First-principles data

PbTeO3 [P41] by r2SCAN+rVV10 -> formation enthalpy -1.3 eV/atom
Sr2GeS4 [#40], start: r²SCAN by G0W0@r2SCAN -> minimum direct G0W0 band gap (r2SCAN starting point) 4.46 eV, lowest direct bandgap relative to the fundamental bandgap (one-shot GW from r2SCAN) 0.00 eV
BaAg2SiS4 [I222], (010) surface by r2SCAN+rVV10 -> specific surface energy 0.5 J m-2
KBiC2O6 [#15], (11-2) surface by DFT-r2SCAN -> specific surface energy 0.3 J m-2
SnGa4O8 [#12] by r2SCAN+rVV10 -> CB to CB+1 separation ΔE at the CBM k-point 3.09 eV, smallest energy separation to the next band among states near the valence band maximum 0.15 eV, smallest principal effective mass of holes 2.51 m₀, largest principal effective mass of holes 13.06 m₀, magnitude of the exchange splitting of the valence band edge 0.00 eV, splitting between the top two valence bands at the VBM 0.54 eV
Hf2Ge [#189] by the RPA on two polymorphs (on r2SCAN's orbitals) -> E_RPA − E_RPA(other polymorph) 49 meV atom⁻¹
yavapaiite-type BaGeP2O8 by an estimate of Ce³⁺'s light (r2SCAN+U ΔSCF and a learned potential's force constants, scaled to measurement) -> estimated Eem (Ce³⁺, 5d→4f) 4.00 eV
CuLi2As [#194], (0001) surface by RPBE -> ΔE_N (RPBE) 1.89 eV
Pd9Si2 [#62], (011) surface by DFT-r2SCAN -> WF 4.7 eV
Zn15SnGe16O48 [R3] by r2SCANh -> formation enthalpy -1.7 eV/atom
MnK4O4 [#2] by r2SCAN+U -> shear elastic modulus 15 GPa, E-modulus 41 GPa
Sn2La2O7 [#12] by r2SCAN+rVV10 -> volume 18 Å³/atom
Sb4Te2SeS3 [#26] by r2SCAN+rVV10 -> shear elastic modulus 16 GPa, E-modulus 41 GPa
Ni5Hf3 [#63], (001) surface by the study of adsorption in HSE06 (starting from r2SCAN's structures) -> HSE06 adsorption energy of OH -1.84 eV, E_ads(Cl) from HSE06 -2.26 eV, difference in adsorption energy (Cl minus OH) at the HSE06 level -0.418 eV
Fe5Ge2B [#140] by DFT-r2SCAN (remark: the magnetic order is undecided) -> magnetic moment per atom 1.4 μ_B/atom
Ge4TeSe3 [#31] by HSEsol -> calculated Eg 0.7 eV